First-principles data

According to r²SCAN+rVV10, C7H4INO4 (#14) has a mean Bader basin volume (C) of 9.3 Å³, a mean Bader basin volume (H) of 4.5 Å³, a mean Bader basin volume (O) of 16.6 Å³, a mean Bader basin volume (N) of 7.0 Å³ and a mean Bader basin volume (I) of 42.5 Å³.
According to DFT (r2SCAN), AmHF10B2 (#11) has a mean Bader basin volume (Am) of 16.6 Å³, a mean Bader basin volume (B) of 1.0 Å³, a mean Bader basin volume (H) of 0.9 Å³ and a mean Bader basin volume (F) of 14.9 Å³.
At the DFT (r2SCAN) level, Ga2CoTi (#63) shows a mean Bader basin volume (Ti) of 10.9 Å³, a mean Bader basin volume (Co) of 14.5 Å³ and a mean Bader basin volume (Ga) of 15.2 Å³.
At the DFT (r2SCAN) level, ZnPt2Y6 (#71) shows a mean Bader basin volume (Y) of 21.5 Å³, a mean Bader basin volume (Pt) of 33.5 Å³ and a mean Bader basin volume (Zn) of 38.2 Å³.
At the DFT (r2SCAN) level, Bi2NiY (#129) shows a mean Bader basin volume (Y) of 16.9 Å³, a mean Bader basin volume (Ni) of 15.8 Å³ and a mean Bader basin volume (Bi) of 31.8 Å³.
According to DFT (r2SCAN), GaAu2Ba5 (#140) has a mean Bader basin volume (Ba) of 34.9 Å³, a mean Bader basin volume (Au) of 39.7 Å³ and a mean Bader basin volume (Ga) of 54.9 Å³.
According to DFT (r2SCAN), MnNiTe6 (#148) has a mean Bader basin volume (Ni) of 12.7 Å³, a mean Bader basin volume (Mn) of 13.2 Å³ and a mean Bader basin volume (Te) of 29.9 Å³.
According to DFT (r2SCAN), Sc5ZrRu4 (P4/mmm) has a mean Bader basin volume (Sc) of 10.8 Å³, a mean Bader basin volume (Zr) of 30.1 Å³ and a mean Bader basin volume (Ru) of 23.8 Å³.
At the DFT (r2SCAN) level, Cu2HgSiTe2S2 (C2) shows a mean Bader basin volume (Cu) of 15.4 Å³, a mean Bader basin volume (Hg) of 26.1 Å³, a mean Bader basin volume (Si) of 11.4 Å³, a mean Bader basin volume (Te) of 33.7 Å³ and a mean Bader basin volume (S) of 25.4 Å³.
According to DFT (r2SCAN), orthorhombic cupric selenide has a mean Bader basin volume (Cu) of 14.6 Å³ and a mean Bader basin volume (Se) of 24.7 Å³.
According to r²SCAN+rVV10, ThCu2Sr2Se5 (#12) has a mean Bader basin volume (Sr) of 19.4 Å³, a mean Bader basin volume (Cu) of 14.4 Å³, a mean Bader basin volume (Th) of 21.2 Å³ and a mean Bader basin volume (Se) of 31.5 Å³.
At the DFT (r2SCAN) level, V2Ta2SrO11 (#8) shows a mean Bader basin volume (Sr) of 17.3 Å³, a mean Bader basin volume (Ta) of 9.1 Å³, a mean Bader basin volume (V) of 7.7 Å³ and a mean Bader basin volume (O) of 16.5 Å³.
At the DFT (r2SCAN) level, Ta2ScSr3O9 (#164) shows a mean Bader basin volume (Sr) of 16.7 Å³, a mean Bader basin volume (Sc) of 8.0 Å³, a mean Bader basin volume (Ta) of 9.2 Å³ and a mean Bader basin volume (O) of 13.5 Å³.
At the DFT (r2SCAN) level, Zn5La2Ge (#63) shows a mean Bader basin volume (La) of 22.7 Å³, a mean Bader basin volume (Zn) of 18.1 Å³ and a mean Bader basin volume (Ge) of 27.6 Å³.
At the DFT (r2SCAN) level, CuCa (#62) shows a mean Bader basin volume (Ca) of 16.3 Å³ and a mean Bader basin volume (Cu) of 30.8 Å³.
At the r²SCAN+rVV10 level, Y2MgTe4 (Fd-3m) shows a mean Bader basin volume (Y) of 16.4 Å³, a mean Bader basin volume (Mg) of 7.8 Å³ and a mean Bader basin volume (Te) of 50.6 Å³.
According to DFT (r2SCAN), Al3RuZr2 (#166) has a mean Bader basin volume (Zr) of 16.0 Å³, a mean Bader basin volume (Ru) of 30.2 Å³ and a mean Bader basin volume (Al) of 13.4 Å³.
At the DFT (r2SCAN) level, Na2PO3F (P212121) shows a mean Bader basin volume (Na) of 8.6 Å³, a mean Bader basin volume (P) of 2.9 Å³, a mean Bader basin volume (O) of 17.8 Å³ and a mean Bader basin volume (F) of 14.4 Å³.
According to DFT (r2SCAN), YSeO3F (#2) has a mean Bader basin volume (Y) of 12.3 Å³, a mean Bader basin volume (Se) of 17.5 Å³, a mean Bader basin volume (O) of 16.6 Å³ and a mean Bader basin volume (F) of 17.8 Å³.
According to r²SCAN+rVV10, NdCsS2 (#166) has a mean Bader basin volume (Cs) of 36.5 Å³, a mean Bader basin volume (Nd) of 19.4 Å³ and a mean Bader basin volume (S) of 33.8 Å³.
According to DFT (r2SCAN), Bi2Ga2Au3 (#12) has a mean Bader basin volume (Au) of 24.8 Å³, a mean Bader basin volume (Ga) of 15.8 Å³ and a mean Bader basin volume (Bi) of 31.6 Å³.
At the r²SCAN+U+rVV10 level, CoCuRbBr5 (#15) shows a mean Bader basin volume (Rb) of 27.9 Å³, a mean Bader basin volume (Cu) of 12.5 Å³, a mean Bader basin volume (Co) of 13.9 Å³ and a mean Bader basin volume (Br) of 36.5 Å³.
At the DFT (r2SCAN) level, Ba3Lu2O5S (P4/mmm) shows a mean Bader basin volume (Ba) of 24.7 Å³, a mean Bader basin volume (Lu) of 12.4 Å³, a mean Bader basin volume (O) of 15.2 Å³ and a mean Bader basin volume (S) of 36.9 Å³.
According to DFT (r2SCAN), AlCo2Y2 (#15) has a mean Bader basin volume (Y) of 16.2 Å³, a mean Bader basin volume (Co) of 22.3 Å³ and a mean Bader basin volume (Al) of 16.9 Å³.
According to DFT (r2SCAN), AlSrB3O6F2 (#14) has a mean Bader basin volume (Sr) of 17.0 Å³, a mean Bader basin volume (Al) of 3.1 Å³, a mean Bader basin volume (B) of 1.6 Å³, a mean Bader basin volume (O) of 15.7 Å³ and a mean Bader basin volume (F) of 14.5 Å³.
At the r²SCAN+rVV10 level, C14H16N2S (#2) shows a mean Bader basin volume (C) of 9.8 Å³, a mean Bader basin volume (H) of 6.1 Å³, a mean Bader basin volume (N) of 16.3 Å³ and a mean Bader basin volume (S) of 28.1 Å³.
At the DFT (r2SCAN) level, Ca3(SO4)3·2H2O (#5) shows a mean Bader basin volume (Ca) of 11.9 Å³, a mean Bader basin volume (H) of 1.9 Å³, a mean Bader basin volume (S) of 3.4 Å³ and a mean Bader basin volume (O) of 15.0 Å³.
According to r²SCAN+rVV10, C2H5NaO6P2Zn (#14) has a mean Bader basin volume (Na) of 8.6 Å³, a mean Bader basin volume (Zn) of 10.7 Å³, a mean Bader basin volume (H) of 5.5 Å³, a mean Bader basin volume (C) of 10.5 Å³, a mean Bader basin volume (P) of 3.4 Å³ and a mean Bader basin volume (O) of 17.1 Å³.
At the DFT (r2SCAN) level, Ni3Mn2Ge (#166) shows a mean Bader basin volume (Mn) of 11.9 Å³, a mean Bader basin volume (Ni) of 12.4 Å³ and a mean Bader basin volume (Ge) of 14.1 Å³.
At the DFT (r2SCAN) level, Al2Zn2Mg (#139) shows a mean Bader basin volume (Mg) of 7.4 Å³, a mean Bader basin volume (Zn) of 25.9 Å³ and a mean Bader basin volume (Al) of 14.3 Å³.
At the r²SCAN+U level, NiLi4Si2O7 (#1) shows a mean Bader basin volume (Li) of 3.0 Å³, a mean Bader basin volume (Ni) of 11.1 Å³, a mean Bader basin volume (Si) of 2.8 Å³ and a mean Bader basin volume (O) of 15.7 Å³.
According to DFT (r2SCAN), Zn4Mg8Ba (#139) has a mean Bader basin volume (Ba) of 28.9 Å³, a mean Bader basin volume (Mg) of 11.3 Å³ and a mean Bader basin volume (Zn) of 37.1 Å³.